1. bare Ir(111), C atom (in CH3; bonded to 3 H, and to Ir of the surface) of the adsorbed product of the step SiMe3* → SiMe2* + Me* (earlier: SiMe3(NMe2) dissociates at its bond to NMe2), coverage 0.98 per nm²: PBEsol ΔSCF on r2SCAN+rVV10 geometries (remark: its lab check passed, but had no case like this; the product may have lower forms) core-level C 1s binding energy (from the Fermi level, calibrated to one measured line) 282.96 eV
2. amorphous HfO2 with 6.7 F atoms/nm², C atom (in C2H3O2; bonded to 3 H and C) of reacted acetic acid (split into C2H3O2 (on Hf) and H (on O)), adsorbed at an areal density of 0.84/nm²: r2SCAN ΔSCF on r2SCAN+rVV10 geometries (remark: its lab check passed, but had no case like this; one small patch, and a learned potential made the glass; the surface is metastable, as it has a lower form; other products may be lower) core-level C 1s binding energy (from the vacuum level of the adsorbate-free surface, calibrated to one measured line) 291.11 eV
3. bare Mo(110), C atom (bonded to 2 H and 2 C) of intact adsorbed (2,4-dimethylpentadienyl)(ethylcyclopentadienyl)ruthenium, coverage 0.89 per nm²: r2SCAN ΔSCF on r2SCAN+rVV10 geometries (remark: its lab check passed, but had no case like this; partly dissociated, with a bond stretched by over 18%; the hole is probably overscreened in this small cell; a charge-transfer final state, so the main line may lie higher) core-level C 1s binding energy (from the Fermi level, calibrated to one measured line) 285.76 eV
4. amorphous Al2O3 with 7.2 OH per nm², C atom (in C2H4O; bonded to 3 H and C) of reacted MeCHO (bonded to the surface, from which H2O came loose), coverage 0.90 per nm²: HSE06 ΔSCF on r2SCAN+rVV10 geometries (remark: one small patch, and a learned potential made the glass; the surface is metastable, as it has a lower form; other products may be lower) core-level C 1s binding energy (from the vacuum level of the adsorbate-free surface, calibrated to one measured line) 289.85 eV